[DFT-r2SCAN] TiCuAl [I4mm]: near-Fermi-level density of states (DOS, window half-width ≈ 0.2 eV) = 0.638 states/eV per atom, mean magnitude of the group velocity on the Fermi surface = 3.267 10⁵ m/s, direction-averaged ωp = 3.979 eV, unscreened plasma energy in the basal plane = 3.630 eV, intraband plasma energy for polarisation parallel to the c axis = 4.599 eV, orientation-averaged ρλ product = 12.50 10⁻¹⁶ Ω m²
[DFT-PBEsol] AlB2-type NbB2 [P6/mmm], at 8 GPa: near-Fermi-level density of states (DOS, window half-width ≈ 0.2 eV) = 0.325 states/eV per atom, mean magnitude of the group velocity on the Fermi surface = 8.511 10⁵ m/s, Hill shear modulus = 237.1 GPa, Hill-averaged Young's modulus = 575.4 GPa, second-order elastic constant C11 = 670.1 GPa, second-order elastic constant C12 = 141.4 GPa; vs lab value: NbB2 (P6/mmm) at ambient pressure: Young's modulus = 630 GPa
[DFT-PBEsol] Cr3Si-type Nb3Sb (remark: doubtful): near-Fermi-level density of states (DOS, window half-width ≈ 0.2 eV) = 0.470 states/eV per atom
[r2SCAN+D3(BJ)-ATM] SrB2 [P6/mmm]: near-Fermi-level density of states (DOS, window half-width ≈ 0.2 eV) = 0.447 states/eV per atom, mean magnitude of the group velocity on the Fermi surface = 4.250 10⁵ m/s
[DFT-r2SCAN] TiMo [Pm-3m, cubic]: near-Fermi-level density of states (DOS, window half-width ≈ 0.2 eV) = 1.711 states/eV per atom, mean magnitude of the group velocity on the Fermi surface = 4.345 10⁵ m/s
[SCAN] PdBe [Pm-3m], on the lattice of PdCu: near-Fermi-level density of states (DOS, window half-width ≈ 0.2 eV) = 0.458 states/eV per atom, mean magnitude of the group velocity on the Fermi surface = 6.182 10⁵ m/s
[WC] tungsten diarsenide [C2/m, monoclinic]: near-Fermi-level density of states (DOS, window half-width ≈ 0.2 eV) = 0.392 states/eV per atom
[r2SCAN+SOC] IrAl3 [P63/mmc, hexagonal], -3% biaxial strain in the (0001) plane: near-Fermi-level density of states (DOS, window half-width ≈ 0.2 eV) = 0.203 states/eV per atom, strain-induced change in total energy = 41.69 meV atom⁻¹, average in-plane normal stress (+ tensile, − compressive) = -15.57 GPa
[DFT-PBEsol] hexagonal close-packed zirconium, +2.4% uniaxial strain along [11-20]: near-Fermi-level density of states (DOS, window half-width ≈ 0.2 eV) = 1.047 states/eV per atom, direction-averaged ωp = 4.182 eV, orientation-averaged ρλ product = 12.09 10⁻¹⁶ Ω m², strain-induced change in total energy = 2.871 meV atom⁻¹, applied uniaxial stress (σ > 0 for tension) = 1.661 GPa
[DFT-r2SCAN] PdAuInSb [P3m1, trigonal]: near-Fermi-level density of states (DOS, window half-width ≈ 0.2 eV) = 0.329 states/eV per atom, mean magnitude of the group velocity on the Fermi surface = 8.940 10⁵ m/s
[DFT-PBEsol] gray tin (elemental tin), at 1.5 GPa: near-Fermi-level density of states (DOS, window half-width ≈ 0.2 eV) = 0.056 states/eV per atom
[DFT-PBEsol] alpha-diplatinum silicide, at 2 GPa: near-Fermi-level density of states (DOS, window half-width ≈ 0.2 eV) = 0.249 states/eV per atom, mean magnitude of the group velocity on the Fermi surface = 10.52 10⁵ m/s, direction-averaged ωp = 7.240 eV, unscreened plasma energy in the basal plane = 6.044 eV, intraband plasma energy for polarisation parallel to the c axis = 9.176 eV, orientation-averaged ρλ product = 10.87 10⁻¹⁶ Ω m²
[DFT (LDA)] Ga3N2As [P3m1, trigonal]: near-Fermi-level density of states (DOS, window half-width ≈ 0.2 eV) = 0.139 states/eV per atom
[DFT (LDA)] Ta2WRu [P4/mmm, tetragonal]: near-Fermi-level density of states (DOS, window half-width ≈ 0.2 eV) = 0.448 states/eV per atom
[DFT-PBE] TaVN2 [Imm2, orthorhombic] (remark: doubtful): near-Fermi-level density of states (DOS, window half-width ≈ 0.2 eV) = 0.092 states/eV per atom
[LDA (VWN)] Nb2CS MAX phase: near-Fermi-level density of states (DOS, window half-width ≈ 0.2 eV) = 0.419 states/eV per atom